| Crystal | Space group | Case | Method | Remark | Result | measured |
|---|---|---|---|---|---|---|
| tetragonal Ag<sub>2</sub>SiP<sub>2</sub> (110) | I-42d, #122 | - | DFT-r2SCAN | - | surface formation energy 0.7 J/m² | - |
| AlB2-type MnB2 | P6/mmm | (10-11) surface | DFT-r2SCAN | - | surface formation energy 1.7 J/m² | - |
| AgPdO2 | P2/m | (10-2) surface | DFT-r2SCAN | - | electron work function 5.5 eV | - |
| wurtzite gallium mononitride | - | titanium-for-gallium substitution | the study of a defect (r²SCAN, against HSE06's band edges, with one trapped carrier's self-interaction removed) | - | defect formation enthalpy at mid-gap E<sub>F</sub> under the growth conditions most favourable to the defect 0.47 eV | - |
| rhombohedral NiHg<sub>2</sub>TeO<sub>6</sub> | R-3, #148 | - | DFT-r2SCAN | - | computed energy band gap 0.5 eV | - |
| orthorhombic In<sub>3</sub>Ag<sub>2</sub>K | Cmcm, #63 | - | DFT-r2SCAN | - | bulk modulus B 41 GPa | - |
| SrGa2Te2Se2 | Cccm | - | DFT-HSE06 | - | computed smallest direct band-gap energy E<sub>g</sub>,dir 1.89 eV; computed fundamental gap including spin–orbit effects 1.72 eV | - |
| Ba3Mg8V(PO4)8 | P-3 | - | r²SCAN0 | the magnetic order is undecided | magnetization M 0.1 Bohr magnetons per atom | - |
| Ca3Bi2Se6 | R-3m | - | r²SCAN+rVV10 | - | atomic volume 27 Å³/atom | - |
| Sc3SnO | P4/mbm | (100) surface | DFT-r2SCAN | - | electron work function 2.7 eV | - |
| monoclinic InCdLiSe<sub>3</sub> | Cm, #8 | - | DFT-HSE06 | - | computed smallest direct band-gap energy E<sub>g</sub>,dir 2.04 eV | - |
| orthorhombic ErSiH (131) | Cmcm, #63 | - | DFT-r2SCAN | - | electron work function 3.4 eV | - |
| orthorhombic PbZn<sub>5</sub>La<sub>2</sub> | Cmcm, #63 | - | DFT-r2SCAN | - | formation energy per atom -0.5 eV/atom | - |
| polar orthorhombic zirconium oxide | - | - | DFT-r2SCAN | - | energy of the self-trapped electron level below the conduction band edge 0.97 eV; self-trapping energy E<sub>ST</sub> for electrons 0.28 eV; self-trapping energy of a metal- or metalloid-centered electron polaron 0.28 eV | - |
| triclinic Ga<sub>10</sub>Ge<sub>2</sub>O<sub>19</sub> | P1, #1 | - | DFT-r2SCAN | - | atomic volume 13 Å³/atom | - |
| Sc3GaC3 | Pmma | - | r²SCAN+rVV10 | - | density 3.98 g/cm^3; ΔE vs. competing phases 28 meV/atom; cohesive energy E<sub>c</sub> 6.13 eV/atom; DOS at E<sub>F</sub> 0.27 per eV per atom | - |
| monoclinic Al<sub>4</sub>CoFe<sub>2</sub> (001) | C2/m, #12 | - | DFT-r2SCAN | - | ΔE_H* (r2SCAN) -0.77 eV; NH<sub>2</sub> adsorption energy (r2SCAN) -1.26 eV; difference in adsorption energy (H minus NH<sub>2</sub>) at the r2SCAN level 0.50 eV | - |
| monoclinic CuP<sub>2</sub> (copper diphosphide) | P2<sub>1</sub>/c, #14 | - | DFT-r2SCAN | - | density 4.35 g/cm^3; ΔE vs. competing phases -23 meV/atom; cohesive energy E<sub>c</sub> 3.73 eV/atom | density = 4.2 g/cm³ |
| rhombohedral TaCaN<sub>2</sub> | R-3m, #166 | neutral nitrogen vacancy | DFT-r2SCAN | - | M<sub>tot</sub>(with vacancy) − M<sub>tot</sub>(pristine) 0.00 μ_B | - |
| tetragonal CeCu2Ge2(103) | I4/mmm | - | DFT-r2SCAN | - | surface formation energy 1.1 J/m² | - |
| monoclinic Cr<sub>2</sub>LaKO<sub>8</sub> | P2<sub>1</sub>/c, #14 | - | r²SCAN+U | - | density 3.79 g/cm^3; ΔE vs. competing phases -48 meV/atom | - |
| YbAl2Ge2 | P-3m1 | - | DFT-r2SCAN | - | density 5.94 g/cm^3; ΔE vs. competing phases -97 meV/atom; cohesive energy E<sub>c</sub> 3.89 eV/atom; DOS at E<sub>F</sub> 0.36 per eV per atom | - |
| orthorhombic WNbNaO<sub>6</sub> | Imma, #74 | - | DFT-HSE06 | - | magnetization M 0.0 Bohr magnetons per atom | - |
| SrAg2Al3 | P6/mmm | - | DFT-r2SCAN | - | density 5.27 g/cm^3; ΔE vs. competing phases -25 meV/atom; cohesive energy E<sub>c</sub> 3.35 eV/atom; DOS at E<sub>F</sub> 0.26 per eV per atom | - |